Li2Y2PaS6 (C2/m) by hybrid DFT (HSE06) -> computed band gap 1.7 eV
Sr4CuSn8 (#25) by DFT (r2SCAN) -> mean Bader basin volume (Sr) 21.0 Å³, mean Bader basin volume (Cu) 18.9 Å³, mean Bader basin volume (Sn) 37.1 Å³
NiIr2 (#139) by DFT (r2SCAN) -> net moment 0.0 μB per atom
Ba3Pt2In9 (#71) by DFT (r2SCAN) -> volume 28 Å³ per atom
V4WFe (#123) by DFT (r2SCAN) -> absorption of a small sphere in water (400 to 700 nm) 11 μm²/μm³, absorption of a small sphere in water (700 to 1350 nm) 3.8 μm²/μm³
Pd4CuSn (#12) by DFT (r2SCAN) -> states at the Fermi level 0.39 per eV per atom
W3Rh3Pt2 (#47) by DFT (r2SCAN) -> states at the Fermi level per eV per atom of its element (W 5d) 0.62, states at the Fermi level per eV per atom of its element (Rh 4d) 0.59, states at the Fermi level per eV per atom of its element (Pt 5d) 0.34
TaMo (Cmmm) by DFT (r2SCAN) -> resistivity times mean free path along worst axis 7.09 ×10⁻¹⁶ Ω m²
AgBiIn4S8 (#160) by DFT (r2SCAN) -> hole mass (in the ab plane) 1.7 m_e, hole mass (along c) 0.97 m_e
K3Sr2US6 (#12) by r2SCAN+rVV10 -> electron density of states mass 7.7 m_e, effective density of conduction states at 300 K 5.4e+20 per cm³, distance to the next conduction band of its spin 0.00 eV, distance to the conduction bottom of the other spin 0.43 eV, hole density of states mass 22 m_e, effective density of valence states at 300 K 2.5e+21 per cm³
C14H16MnN2O6 (#14) by r2SCAN+rVV10 -> mean Bader basin volume (N) 14.2 Å³, mean Bader basin volume (H) 5.1 Å³, mean Bader basin volume (Mn) 10.0 Å³, mean Bader basin volume (C) 9.3 Å³, mean Bader basin volume (O) 16.9 Å³
AgCuVO4 (#82) by r2SCAN+U -> volume 14 Å³ per atom
NbMoZn4 (F-43m) by DFT (r2SCAN) -> electrons per atom (filled shells, Nb 4d) 4.7, band centre from the Fermi level (filled shells, Nb 4d) -1.95 eV, electrons per atom (filled shells, Mo 4d) 5.8, band centre from the Fermi level (filled shells, Mo 4d) -1.71 eV, electrons per atom (filled shells, Zn 3d) 9.9, band centre from the Fermi level (filled shells, Zn 3d) -7.60 eV
VFeNiSi (#216) by DFT (r2SCAN) -> site moments (V) 0.66 μB
SrFe2(PO4)2·2H2O (#12) by hybrid DFT (HSE06) -> sizes of the largest moments within atomic spheres (Fe) 3.47 μB
SrYAuSe3 (#63) by r2SCAN+rVV10 -> mean electron mass 0.50 electron masses